{"formula": "bilayer of α-In2Se3 (fourfold side down) on α-In2Se3 (fourfold side up) sliding from AcBbA BaAcB to AcBbA CbBaC stacking", "case": "anion positions in capital letters, lowest atomic plane first", "xc": "r²SCAN+rVV10", "remark": "not checked against measurements; a change to the β form may be easier than sliding", "sliding barrier (out of AcBbA CbBaC stacking) [meV per unit cell]": 20.28, "sliding barrier per area (out of AcBbA CbBaC stacking) [meV/Å²]": 1.444, "sliding barrier (out of AcBbA BaAcB stacking) [meV per unit cell]": 19.33}
{"formula": "antiparallel-stacked PtSe2 bilayer (interlayer sliding, AbC AcB → AbC BaC)", "case": "compressive normal stress of 4 GPa across the layers, letters run bottom to top, capital letters denote anions", "xc": "optB86b-vdW", "remark": "not checked against measurements; sensitive to the choice of valence shells", "interlayer sliding barrier [meV per unit cell]": 67.45, "area-normalized sliding barrier [meV/Å²]": 5.659, "τ_max for interlayer sliding [MPa]": 1315}
{"formula": "an antiparallel bilayer of PtSe2 on SnS2 sliding from AbC AcB to AbC BaC stacking", "case": "sites lettered from the bottom, anions in capitals, strained to a common lattice", "xc": "r²SCAN+rVV10", "remark": "not checked against measurements", "sliding barrier (out of AbC AcB stacking) [meV per unit cell]": 22.13, "sliding barrier per area (out of AbC AcB stacking) [meV/Å²]": 1.896, "sliding barrier (out of AbC BaC stacking) [meV per unit cell]": 11.62, "peak interlayer shear stress (out of AbC AcB stacking) [MPa]": 400}
{"formula": "parallel-stacked bilayer BN sliding from the Ab Bc to the Ab Ca configuration", "case": "compressive normal stress of 4 GPa across the layers, letters run bottom to top, capital letters denote anions", "xc": "optB86b-vdW", "remark": "not checked against measurements; sensitive to the choice of valence shells", "interlayer sliding barrier [meV per unit cell]": 9.24, "area-normalized sliding barrier [meV/Å²]": 1.694, "τ_max for interlayer sliding [MPa]": 581}